[SevenNet-l3i5 (machine-learned potential)] SrZnPd4 (space group #65): volume = 19 Å³/atom